Relaxed structures from a DFT study of interstitial Si near the interface of HfO2/SiO2 on Si(001)

They can include metastable forms and reference structures, such as a clean host or a free molecule. Learned potentials proposed many of the starting structures, and made any amorphous part.

A periodic cell (H4Hf33O130Si123), relaxed in r2SCAN:
290
Lattice="10.8885 0 0 0 10.8885 0 1.0762 -0.3654 37.9438" pbc="T T T"
O 2.879 2.727 0.098
O 8.343 8.107 0.139
Si 9.476 9.273 0.232
Si 4.053 3.856 0.275
Si 1.623 1.725 0.398
Si 2.026 7.057 0.369
Si 4.13 9.384 0.397
Si 7.223 6.972 0.464
Si 7.532 1.795 0.562
Si 9.203 3.571 0.585
Si 0.261 8.158 1.518
Si 2.855 0.049 1.592
Si 5.695 2.782 1.635
Si 8.508 0.015 1.696
Si 3.05 5.464 1.703
Si 5.661 8.193 1.719
Si 0.13 2.761 1.826
Si 8.331 5.386 1.764
Si 4.295 1.377 2.957
Si 1.584 4.155 3.05
Si 9.806 6.796 2.97
Si 1.554 9.533 2.977
Si 7.059 9.569 3.028
Si 6.952 4.107 3.135
Si 4.37 6.803 3.108
Si 9.813 1.292 3.171
Si 8.43 8.164 4.346
Si 5.655 0.026 4.36
Si 2.953 2.738 4.353
Si 8.375 2.706 4.409
Si 0.237 5.491 4.413
Si 2.937 8.19 4.359
Si 5.672 5.467 4.512
Si 0.285 10.837 4.471
Si 9.757 4.09 5.748
Si 4.31 9.542 5.739
Si 1.634 1.371 5.767
Si 7.01 1.364 5.755
Si 4.278 4.078 5.778
Si 1.594 6.845 5.756
Si 7.085 6.835 5.783
Si 9.763 9.496 5.771
Si 2.978 0.016 7.135
Si 8.389 -0.004 7.083
Si 0.239 2.729 7.102
Si 5.664 2.725 7.111
Si 8.42 5.447 7.137
Si 2.938 5.472 7.105
Si 0.232 8.157 7.136
Si 5.687 8.19 7.11
Si 9.743 1.36 8.447
Si 4.344 1.374 8.501
Si 1.59 4.115 8.461
Si 7.022 4.081 8.471
Si 4.32 6.809 8.467
Si 9.77 6.807 8.512
Si 1.6 9.524 8.475
Si 7.055 9.545 8.475
Si 5.719 0.011 9.844
Si 11.084 -0.024 9.796
Si 8.37 2.704 9.818
Si 2.986 2.788 9.803
Si 5.675 5.448 9.834
Si 2.98 8.177 9.835
Si 8.391 8.176 9.85
Si 11.131 5.445 9.852
Si 1.598 1.375 11.032
Si 4.342 4.111 11.246
Si 9.709 4.088 11.151
Si 1.617 6.817 11.199
Si 7.01 6.82 11.203
Si 4.388 9.518 11.189
Si 9.735 9.533 11.236
Si 7.051 1.351 11.254
Si 3.002 0.085 12.368
Si 11.088 2.656 12.37
Si 8.376 5.468 12.535
Si 5.702 2.728 12.617
Si 2.999 5.52 12.596
Si 5.701 8.159 12.646
Si 11.138 8.173 12.554
Si 8.353 -0.05 12.66
Si 1.546 4.034 13.66
Si 1.706 9.606 13.715
Si 4.308 1.318 13.9
Si 9.813 1.332 13.857
Si 9.761 6.814 13.912
Si 7.047 4.122 13.971
Si 4.272 6.897 14.098
Si 7.041 9.476 14.146
Si 2.634 2.514 15.017
Si 10.967 5.172 15.036
Si 0.569 0.193 15.095
Si 8.758 2.971 15.118
Si 3.318 8.817 15.22
Si 5.14 10.421 15.215
Si 5.896 5.708 15.325
Si 8.266 7.825 15.455
O 1.585 1.384 15.585
O 9.871 4.074 15.639
O 7.073 6.755 15.753
H 0.873 5.784 16.126
O 3.056 3.371 16.341
O 8.188 2.178 16.427
O 11.143 10.237 16.478
H 5.402 -0.028 16.619
O 2.548 8.811 16.712
O 5.29 5.236 16.764
O 8.925 8.03 16.962
Si 1.232 9.398 17.478
Si 2.614 3.373 17.892
Si 7.954 2.591 17.968
O 6.49 3.285 18.037
O 10.098 5.854 17.999
O 1.115 3.984 18.097
O 11.28 8.182 18.116
Si 5.395 4.465 18.17
Si 9.85 7.44 18.164
O 2.637 1.847 18.416
O 9.261 3.443 18.429
O 3.866 4.113 18.627
Si 10.53 4.435 18.657
O 1.675 10.335 18.727
O 7.853 1.282 18.87
Si 1.942 0.854 19.45
O 6 5.379 19.365
O 9.176 7.652 19.642
O 7.234 9.865 19.917
O 0.636 1.62 20.042
Si 7.868 0.427 20.222
O 10.675 4.585 20.259
O 9.427 0.276 20.665
Si 4.701 0.513 20.667
O 2.905 0.589 20.756
Si 6.335 5.082 20.922
Hf 6.071 8.787 21.096
Si 9.287 7.894 21.233
Si 10.617 1.124 21.289
O 7.794 4.473 21.278
O 7.211 1.157 21.519
O 6.261 6.586 21.547
O 5.219 4.046 21.558
O 10.333 8.963 21.71
O 3.278 5.739 21.79
Hf 9.724 4.405 21.915
O 4.234 8.27 22.026
O 7.9 8.335 21.987
O 9.443 6.495 22.107
O 1.631 7.754 22.146
O 0.737 0.256 22.235
O 10.082 2.337 22.278
Si 3.854 4.324 22.349
O 4.657 1.029 22.371
O 2.758 3.132 22.405
Si 3.075 7.208 22.425
O 6.098 9.841 22.751
Hf 2.66 0.981 22.945
O 11.27 4.86 23.239
Hf 0.699 9.206 23.166
Hf 6.491 0.872 23.335
Hf 7.596 6.658 23.279
O 2.637 9.899 23.523
O 6.359 5.114 23.782
O 1.265 1.975 24.013
O 3.815 4.576 24.007
O 8.794 4.843 23.982
Hf 4.619 9.176 24.029
O 3.386 7.215 24.103
O 8.199 1.952 24.22
Hf 1.783 3.912 24.31
O 5.983 7.649 24.269
Hf 10.207 1.702 24.526
O 5.74 2.367 24.514
O 11.424 7.803 24.663
O 10.511 10.6 24.701
Hf 10.391 5.982 24.84
O 8.758 7.394 24.809
Hf 7.292 3.694 24.912
O 3.466 0.909 25.035
Hf 5.033 6.007 25.058
O 5.952 10.524 25.08
O 10.851 3.412 25.519
O 1.407 5.604 25.55
Hf 2.175 7.448 25.97
O 3.746 8.973 25.961
Hf 4.406 2.465 26.062
O 2.591 3.21 26.115
O 5.514 4.215 26.075
O 6.779 6.182 26.344
O 8.325 9.751 26.477
O 3.771 6.207 26.601
Hf 2.873 -0.253 26.717
O 9.712 1.403 26.719
Hf 10.299 10.263 26.739
O 1.238 0.866 26.813
O 9.79 6.001 26.755
Hf 8.251 7.578 26.766
O 1.246 9.211 26.753
O 7.835 3.584 26.855
Hf 6.457 10.389 26.962
O 4.642 0.847 27.344
Hf 0.888 2.785 27.294
O 6.405 8.509 27.579
O 9.956 8.263 27.774
Hf 6.469 4.846 27.895
O 7.17 1.021 28.095
O 1.942 7.075 28.099
Hf 8.752 2.349 28.25
O 4.856 3.39 28.257
O 10.222 3.807 28.271
O 2.121 3.942 28.449
Hf 3.245 5.611 28.517
O 7.979 6.156 28.609
Hf 9.864 5.738 28.811
O 2.618 9.874 28.755
O 10.539 10.482 28.826
O 5.194 6.215 28.929
Hf 11.643 8.614 28.897
Hf 5.585 1.786 29.224
O 0.949 1.918 29.362
O 7.246 3.381 29.362
Hf 5.75 8.152 29.446
O 5.358 10.329 29.467
O 3.737 1.457 29.934
O 10.929 7.018 29.995
O 9.217 1.847 30.198
Hf 2.396 2.982 30.26
O 2.985 5.127 30.432
O 7.395 8.22 30.38
Hf 3.524 10.302 30.409
Hf 10.868 0.541 30.563
O 9.528 4.639 30.758
O 4.302 8.408 30.815
O 0.899 9.394 30.825
O 5.831 2.493 31.232
Hf 7.911 3.227 31.355
O 1.937 0.881 31.587
O 1.063 3.702 31.655
Si 10.574 4.497 31.977
O 7.044 4.923 32.027
Si 7.707 8.414 31.953
O 3.499 3.368 32.111
Hf 11.152 7.897 32.111
O 9.164 7.848 32.217
O 9.871 0.104 32.258
O 2.367 7.227 32.259
O 7.449 9.962 32.316
Si 4.839 2.588 32.536
Hf 2.523 5.198 32.48
O 7.807 1.714 32.603
O 11.225 5.841 32.569
O 3.206 9.84 32.624
O 6.474 7.59 32.728
Si 8.405 0.256 32.92
O 4.277 1.108 32.908
O 4.708 5.949 32.938
Si 2.759 0.479 32.959
Hf 4.031 7.965 32.96
O 9.774 3.582 33.074
Si 6.364 5.927 33.069
O 5.463 3.32 33.848
O 11.188 8.73 33.895
O 1.941 0.766 34.288
O 2.42 5.212 34.429
O 8.265 0.08 34.537
O 7.201 5.831 34.462
Si 9.993 3.433 34.742
O 3.4 7.629 34.798
O 11.518 2.867 35.054
O 9.251 7.473 35.197
O 3.493 2.543 35.303
O 8.785 2.516 35.254
O 9.65 4.92 35.263
Si 10.741 8.156 35.338
Si 1.97 1.938 35.428
Si 5.12 2.799 35.381
Si 8.489 6.063 35.45
Si 2.426 6.467 35.449
O 6.201 1.567 35.518
Si 7.814 1.244 35.568
O 11.809 7 35.703
O 5.45 3.816 36.607
O 10.798 9.242 36.569
O 1.887 1.244 36.885
O 2.86 5.904 36.901
O 7.862 6.003 36.942
O 8.168 0.773 37.056
H 5.853 9.589 37.126
H 10.754 3.618 37.19
O 4.125 7.883 37.853

A periodic cell (H4Hf33O130Si123), relaxed in r2SCAN:
290
Lattice="10.8885 0 0 0 10.8885 0 1.0762 -0.3654 37.9438" pbc="T T T"
O 2.855 2.74 0.137
O 8.311 8.126 0.196
Si 4.034 3.865 0.281
Si 9.462 9.274 0.261
Si 1.594 1.741 0.408
Si 1.999 7.042 0.369
Si 4.097 9.384 0.392
Si 7.203 6.975 0.491
Si 7.515 1.805 0.554
Si 9.185 3.585 0.586
Si 0.24 8.148 1.529
Si 2.826 0.054 1.589
Si 5.675 2.785 1.634
Si 8.483 0.028 1.703
Si 3.028 5.467 1.716
Si 5.627 8.2 1.724
Si 0.1 2.772 1.84
Si 8.312 5.389 1.782
Si 4.268 1.381 2.952
Si 9.782 6.8 2.982
Si 1.527 9.537 2.975
Si 7.027 9.58 3.026
Si 6.925 4.11 3.136
Si 1.556 4.163 3.058
Si 4.34 6.812 3.115
Si 9.78 1.304 3.179
Si 8.396 8.171 4.346
Si 5.621 0.033 4.361
Si 2.923 2.739 4.354
Si 8.341 2.715 4.417
Si 0.208 5.496 4.423
Si 2.905 8.197 4.364
Si 5.643 5.47 4.512
Si 0.253 10.84 4.469
Si 4.274 9.55 5.739
Si 1.599 1.374 5.765
Si 6.97 1.374 5.753
Si 4.246 4.084 5.776
Si 9.722 4.099 5.751
Si 7.05 6.84 5.781
Si 1.559 6.856 5.759
Si 9.727 9.505 5.768
Si 2.938 0.019 7.138
Si 8.352 0.01 7.076
Si 0.201 2.732 7.099
Si 5.624 2.731 7.117
Si 2.904 5.479 7.099
Si 8.382 5.455 7.141
Si 5.648 8.194 7.106
Si 11.082 8.167 7.139
Si 9.703 1.369 8.445
Si 1.553 4.121 8.445
Si 4.298 1.378 8.502
Si 6.985 4.088 8.473
Si 4.277 6.816 8.463
Si 9.731 6.817 8.511
Si 1.555 9.533 8.482
Si 7.013 9.561 8.454
Si 5.674 0.009 9.838
Si 11.039 -0.009 9.805
Si 8.331 2.708 9.824
Si 2.931 2.791 9.798
Si 11.099 5.447 9.84
Si 5.629 5.453 9.829
Si 2.932 8.177 9.84
Si 8.348 8.206 9.828
Si 1.544 1.394 11.048
Si 9.687 4.093 11.142
Si 7.003 1.346 11.246
Si 4.285 4.111 11.232
Si 1.568 6.812 11.202
Si 6.961 6.857 11.162
Si 4.338 9.523 11.187
Si 9.681 9.55 11.235
Si 2.956 0.096 12.367
Si 11.04 2.667 12.412
Si 8.353 5.525 12.459
Si 11.082 8.18 12.538
Si 5.639 2.718 12.59
Si 2.947 5.503 12.599
Si 5.646 8.153 12.639
Si 8.294 -0.042 12.674
Si 1.509 4.037 13.713
Si 1.651 9.606 13.689
Si 7.012 4.178 13.823
Si 4.253 1.32 13.913
Si 9.74 1.341 13.896
Si 9.693 6.845 13.901
Si 4.228 6.87 14.09
Si 6.963 9.474 14.143
Si 8.673 3.077 15.032
Si 10.915 5.224 15.032
Si 0.501 0.161 15.094
Si 2.576 2.482 15.068
Si 3.24 8.769 15.194
Si 5.055 10.399 15.218
Si 5.872 5.654 15.277
Si 8.171 7.829 15.454
O 1.524 1.338 15.593
O 9.807 4.125 15.608
O 7.005 6.727 15.759
H 0.783 5.866 16.13
O 7.87 2.478 16.31
O 3.011 3.244 16.434
O 11.073 10.168 16.445
H 5.322 -0.061 16.622
O 2.43 8.666 16.648
O 5.334 4.976 16.66
O 8.81 8.088 16.951
Si 1.164 9.324 17.447
Si 7.862 2.591 17.905
Si 2.495 3.375 17.96
O 1.01 4.067 17.989
O 9.879 5.871 17.957
O 11.163 8.16 18.125
Si 5.338 4.45 18.176
Si 9.703 7.469 18.168
O 6.407 3.214 18.347
O 7.84 1.061 18.433
O 9.202 3.378 18.402
O 2.362 1.935 18.649
O 3.8 4.123 18.634
Si 10.421 4.471 18.59
O 1.738 10.287 18.603
O 5.955 5.545 19.207
Si 1.682 0.745 19.49
O 9.005 7.736 19.632
Si 7.291 0.468 19.84
O 11.016 1.137 19.83
O 6.622 9.858 19.778
O 10.672 4.693 20.159
Si 6.422 5.262 20.739
O 8.647 0.397 20.785
O 2.47 0.545 20.868
Si 5.658 1.697 21.039
O 7.861 4.624 21.029
Si 10.082 1.05 21.14
Si 9.267 8.023 21.215
Hf 6.065 8.815 21.345
O 5.295 4.232 21.374
O 6.385 6.719 21.454
O 10.452 8.995 21.494
O 3.351 5.913 21.62
Hf 9.735 4.515 21.828
O 4.194 8.389 21.91
O 9.942 2.486 21.954
O 6.816 2.04 22.139
O 2.861 3.286 22.1
O 9.393 6.627 22.098
O 1.616 7.81 22.134
O 7.934 8.589 22.056
Si 3.906 4.498 22.162
O 10.796 0.3 22.391
Si 3.078 7.313 22.376
Hf 3.176 1.184 22.577
O 5.618 10.381 22.586
O 11.317 4.86 23.131
Hf 0.75 9.339 23.098
Hf 7.611 6.703 23.331
O 2.648 10.108 23.274
O 1.604 1.895 23.619
Hf 6.636 0.936 23.777
O 4.821 1.936 23.806
O 3.852 4.707 23.811
O 6.484 5.086 23.802
Hf 10.478 1.583 24.026
O 8.877 4.905 23.954
O 3.383 7.308 24.046
O 5.916 7.692 24.009
O 8.473 1.966 24.197
Hf 1.882 3.877 24.164
Hf 4.442 9.33 24.186
O 11.497 7.905 24.621
Hf 10.457 6.101 24.705
O 10.769 -0.234 24.799
O 8.749 7.497 24.789
Hf 7.512 3.677 25.022
Hf 5.065 6.001 24.98
O 6.191 10.167 25.03
O 3.729 0.287 25.251
O 11.062 3.125 25.281
O 1.402 5.543 25.432
O 6.586 1.721 25.682
Hf 4.524 2.206 25.838
O 2.719 3.06 25.899
O 5.601 4.066 25.91
Hf 2.168 7.354 26.016
O 3.744 8.755 26.068
O 6.722 6.307 26.315
O 3.766 6.041 26.505
O 9.836 6.048 26.595
O 8.621 9.811 26.556
Hf 8.326 7.614 26.796
Hf 10.545 10.454 26.829
Hf 6.81 -0.253 26.892
O 8.023 3.795 26.911
O 1.297 9.132 26.918
O 1.505 0.801 26.951
Hf 3.04 10.451 26.997
O 9.965 1.493 27.059
Hf 0.965 2.736 27.172
O 4.748 0.861 27.463
O 6.556 8.781 27.626
Hf 6.517 4.928 27.872
O 1.932 6.898 28.081
O 9.98 7.969 28.056
O 10.421 3.949 28.214
O 7.324 1.139 28.271
O 2.28 3.779 28.341
Hf 8.906 2.534 28.404
O 4.934 3.622 28.391
Hf 3.368 5.485 28.488
O 8.04 6.184 28.532
Hf 9.974 5.882 28.754
O 5.228 6.364 28.857
O 10.639 10.356 28.908
Hf 0.84 8.527 29.022
O 2.784 9.674 28.965
Hf 5.628 1.9 29.227
O 0.928 1.893 29.398
O 7.31 3.502 29.414
Hf 5.796 8.281 29.441
O 5.458 10.436 29.685
O 3.765 1.5 29.939
O 11.078 6.942 30.142
Hf 2.38 2.963 30.228
O 9.291 1.916 30.299
O 2.94 5.11 30.39
O 7.403 8.139 30.427
Hf 10.911 0.507 30.622
Hf 3.672 10.354 30.567
O 9.543 4.687 30.747
O 4.445 8.449 30.944
O 0.881 9.371 30.932
O 5.854 2.543 31.255
Hf 7.935 3.268 31.408
O 1.96 0.859 31.628
O 1.064 3.705 31.66
Si 10.582 4.514 31.962
Si 7.718 8.399 31.989
O 3.497 3.381 32.107
O 7.084 4.955 32.089
Hf 11.164 7.871 32.172
O 9.88 0.126 32.309
O 2.401 7.222 32.281
O 9.177 7.846 32.272
O 7.468 9.96 32.307
Si 4.838 2.611 32.532
Hf 2.515 5.194 32.466
O 7.791 1.721 32.635
O 11.24 5.817 32.643
O 3.235 9.842 32.725
O 6.505 7.605 32.823
Si 8.397 0.263 32.928
O 4.28 1.12 32.899
Si 2.763 0.48 33.011
O 4.73 5.945 32.968
Hf 4.063 7.95 32.997
O 9.758 3.598 33.062
Si 6.378 5.943 33.12
O 5.448 3.329 33.863
O 11.211 8.729 33.958
O 1.937 0.776 34.33
O 2.432 5.198 34.43
O 8.235 0.07 34.549
O 7.187 5.82 34.531
Si 9.979 3.44 34.723
O 3.409 7.612 34.85
O 11.503 2.882 35.063
O 8.781 2.514 35.254
O 3.482 2.552 35.336
O 9.644 4.913 35.284
O 9.257 7.466 35.258
Si 1.953 1.964 35.443
Si 5.107 2.812 35.386
Si 10.754 8.139 35.379
O 6.188 1.582 35.542
Si 8.49 6.056 35.482
Si 2.431 6.444 35.456
Si 7.8 1.25 35.56
O 11.815 6.977 35.755
O 5.431 3.825 36.625
O 10.803 9.231 36.612
O 1.853 1.279 36.909
O 2.856 5.866 36.918
O 7.868 5.986 36.982
O 8.156 0.783 37.056
H 5.82 9.585 37.122
H 10.751 3.643 37.203
O 4.09 7.881 37.871

A periodic cell (H4Hf33O130Si123, charge +1, net moment 1 μB), relaxed in r2SCAN:
290
Lattice="10.8885 0 0 0 10.8885 0 1.0762 -0.3654 37.9438" pbc="T T T"
O 2.852 2.747 0.165
O 8.314 8.13 0.222
Si 9.464 9.277 0.247
Si 4.034 3.869 0.269
Si 1.591 1.743 0.4
Si 2.003 7.041 0.351
Si 4.103 9.389 0.382
Si 7.518 1.807 0.538
Si 7.206 6.973 0.481
Si 9.191 3.59 0.575
Si 0.245 8.149 1.531
Si 2.831 0.057 1.59
Si 5.679 2.787 1.636
Si 8.484 0.032 1.704
Si 3.029 5.47 1.72
Si 5.63 8.203 1.723
Si 0.097 2.774 1.843
Si 8.318 5.387 1.784
Si 4.271 1.385 2.946
Si 9.785 6.801 2.975
Si 1.529 9.54 2.97
Si 7.03 9.581 3.019
Si 6.926 4.112 3.133
Si 1.558 4.164 3.051
Si 4.34 6.817 3.109
Si 9.779 1.307 3.177
Si 5.624 0.036 4.364
Si 2.926 2.74 4.359
Si 8.342 2.719 4.425
Si 0.208 5.496 4.427
Si 2.906 8.202 4.369
Si 8.399 8.172 4.35
Si 5.642 5.472 4.514
Si 0.254 10.842 4.471
Si 4.277 9.554 5.737
Si 1.599 1.376 5.763
Si 6.972 1.375 5.754
Si 4.248 4.086 5.775
Si 9.724 4.102 5.752
Si 7.05 6.841 5.779
Si 1.561 6.856 5.757
Si 9.73 9.507 5.767
Si 2.939 0.021 7.145
Si 8.354 0.011 7.084
Si 0.203 2.734 7.107
Si 5.626 2.733 7.125
Si 2.905 5.48 7.106
Si 8.382 5.457 7.148
Si 5.649 8.196 7.112
Si 11.084 8.169 7.146
Si 9.704 1.37 8.448
Si 1.554 4.122 8.449
Si 4.299 1.38 8.505
Si 6.986 4.089 8.476
Si 4.279 6.818 8.465
Si 9.731 6.82 8.513
Si 1.557 9.534 8.484
Si 7.013 9.562 8.457
Si 5.675 0.01 9.847
Si 11.039 -0.008 9.814
Si 8.332 2.709 9.835
Si 2.931 2.793 9.808
Si 11.1 5.449 9.848
Si 5.629 5.455 9.839
Si 2.934 8.179 9.849
Si 8.348 8.206 9.839
Si 1.545 1.393 11.053
Si 9.689 4.096 11.146
Si 4.286 4.112 11.238
Si 1.569 6.814 11.206
Si 6.961 6.859 11.168
Si 4.341 9.522 11.191
Si 9.681 9.552 11.24
Si 7.003 1.346 11.252
Si 2.957 0.097 12.38
Si 11.042 2.668 12.425
Si 8.355 5.526 12.473
Si 11.082 8.181 12.548
Si 5.639 2.72 12.601
Si 2.947 5.506 12.609
Si 8.294 -0.042 12.685
Si 5.648 8.154 12.652
Si 1.509 4.041 13.719
Si 1.652 9.604 13.693
Si 7.01 4.178 13.829
Si 4.255 1.321 13.922
Si 9.741 1.341 13.9
Si 9.695 6.847 13.909
Si 4.228 6.873 14.096
Si 6.963 9.476 14.153
Si 8.671 3.076 15.046
Si 10.919 5.227 15.048
Si 0.5 0.157 15.107
Si 2.575 2.486 15.082
Si 3.239 8.771 15.208
Si 5.058 10.403 15.233
Si 5.87 5.651 15.293
Si 8.174 7.829 15.47
O 1.523 1.337 15.588
O 9.808 4.125 15.603
O 7.005 6.726 15.752
H 0.789 5.871 16.141
O 7.864 2.477 16.312
O 3.006 3.249 16.44
O 11.075 10.158 16.446
H 5.331 -0.056 16.634
O 5.33 4.973 16.665
O 2.427 8.661 16.652
O 8.814 8.087 16.957
Si 1.163 9.32 17.463
Si 7.855 2.585 17.915
O 9.877 5.866 17.948
Si 2.489 3.376 17.973
O 1.003 4.065 17.984
O 11.163 8.153 18.128
Si 5.334 4.448 18.188
Si 9.702 7.461 18.181
O 6.398 3.209 18.343
O 7.832 1.053 18.428
O 9.197 3.376 18.396
O 2.361 1.931 18.645
O 3.793 4.128 18.637
Si 10.416 4.468 18.598
O 1.742 10.289 18.602
O 5.958 5.544 19.207
Si 1.684 0.745 19.501
O 9.001 7.729 19.634
Si 7.288 0.457 19.841
O 11.017 1.135 19.828
O 6.622 9.846 19.772
O 10.67 4.695 20.16
Si 6.424 5.259 20.744
O 8.65 0.391 20.775
O 2.474 0.543 20.872
Si 5.655 1.686 21.042
O 7.863 4.618 21.021
Si 10.081 1.046 21.139
Si 9.265 8.022 21.221
Hf 6.063 8.812 21.348
O 5.294 4.229 21.372
O 6.388 6.717 21.454
O 10.454 8.992 21.483
O 3.35 5.907 21.618
Hf 9.731 4.511 21.836
O 9.94 2.483 21.949
O 4.192 8.384 21.905
O 6.819 2.033 22.135
O 2.862 3.28 22.101
O 9.39 6.625 22.099
O 1.613 7.804 22.13
O 7.934 8.591 22.058
Si 3.906 4.493 22.163
O 10.793 0.296 22.39
Si 3.076 7.307 22.374
Hf 3.178 1.179 22.589
O 5.613 10.383 22.581
O 11.317 4.858 23.129
Hf 0.749 9.333 23.095
Hf 7.61 6.704 23.334
O 2.645 10.101 23.272
O 1.602 1.891 23.619
Hf 6.636 0.934 23.777
O 4.824 1.94 23.804
O 3.851 4.704 23.811
O 6.484 5.085 23.801
Hf 10.477 1.578 24.026
O 8.877 4.901 23.95
O 3.382 7.304 24.043
O 5.915 7.692 24.006
O 8.472 1.965 24.195
Hf 1.881 3.875 24.163
Hf 4.44 9.326 24.184
O 11.496 7.9 24.618
Hf 10.458 6.097 24.705
O 10.768 -0.238 24.797
O 8.751 7.495 24.789
Hf 7.511 3.675 25.021
Hf 5.063 5.999 24.977
O 6.188 10.165 25.026
O 3.725 0.29 25.241
O 11.06 3.124 25.278
O 1.402 5.54 25.432
O 6.586 1.719 25.681
Hf 4.524 2.208 25.837
O 2.718 3.058 25.898
O 5.601 4.065 25.909
Hf 2.166 7.352 26.012
O 3.742 8.755 26.064
O 6.722 6.304 26.313
O 3.766 6.041 26.504
O 9.834 6.042 26.595
O 8.619 9.808 26.553
Hf 8.325 7.612 26.794
Hf 10.543 10.451 26.825
Hf 6.808 -0.257 26.888
O 8.021 3.792 26.911
O 1.295 9.13 26.914
O 1.502 0.8 26.95
Hf 3.037 10.452 26.989
O 9.962 1.491 27.056
Hf 0.962 2.735 27.167
O 4.744 0.859 27.459
O 6.556 8.776 27.623
Hf 6.515 4.926 27.869
O 1.927 6.893 28.079
O 9.98 7.965 28.053
O 10.419 3.944 28.216
O 7.321 1.134 28.27
O 2.277 3.777 28.341
Hf 8.902 2.53 28.399
O 4.931 3.617 28.388
Hf 3.364 5.483 28.483
O 8.038 6.18 28.532
Hf 9.973 5.879 28.747
O 5.225 6.359 28.857
O 10.637 10.352 28.906
Hf 0.839 8.525 29.015
O 2.782 9.669 28.957
Hf 5.626 1.895 29.221
O 0.927 1.889 29.4
O 7.306 3.496 29.413
Hf 5.797 8.277 29.437
O 5.452 10.427 29.68
O 3.764 1.494 29.943
O 11.074 6.943 30.143
Hf 2.379 2.959 30.224
O 9.286 1.91 30.299
O 2.938 5.11 30.39
O 7.404 8.139 30.427
Hf 10.909 0.504 30.617
Hf 3.666 10.347 30.558
O 9.54 4.68 30.752
O 4.444 8.443 30.943
O 0.887 9.369 30.928
O 5.857 2.533 31.255
Hf 7.934 3.262 31.401
O 1.959 0.858 31.632
O 1.066 3.703 31.661
Si 10.584 4.511 31.961
Si 7.717 8.401 31.988
O 3.499 3.38 32.106
O 7.086 4.949 32.093
Hf 11.162 7.867 32.157
O 9.881 0.121 32.31
O 2.399 7.22 32.283
O 9.175 7.849 32.28
O 7.464 9.961 32.309
Si 4.839 2.608 32.527
Hf 2.514 5.192 32.456
O 7.796 1.724 32.648
O 11.239 5.814 32.644
O 3.24 9.84 32.726
O 6.506 7.603 32.823
Si 8.399 0.262 32.924
O 4.279 1.124 32.916
Si 2.765 0.477 33.009
O 4.73 5.943 32.97
Hf 4.066 7.948 32.986
O 9.766 3.593 33.068
Si 6.378 5.942 33.115
O 5.448 3.329 33.862
O 11.221 8.72 33.955
O 1.941 0.773 34.334
O 2.428 5.192 34.429
O 7.187 5.82 34.532
O 8.239 0.066 34.55
Si 9.982 3.438 34.72
O 3.414 7.612 34.853
O 11.505 2.882 35.077
O 8.791 2.513 35.271
O 9.646 4.909 35.294
O 9.262 7.464 35.27
Si 1.955 1.963 35.437
O 3.485 2.55 35.355
Si 5.109 2.81 35.376
Si 2.435 6.443 35.443
Si 10.762 8.132 35.368
Si 8.493 6.052 35.472
Si 7.803 1.249 35.551
O 6.192 1.585 35.551
O 11.823 6.979 35.774
O 5.431 3.824 36.624
O 10.802 9.23 36.608
O 1.852 1.28 36.912
O 2.864 5.862 36.913
O 7.872 5.985 36.981
O 8.152 0.776 37.056
H 5.823 9.59 37.112
H 10.771 3.663 37.204
O 4.093 7.884 37.88
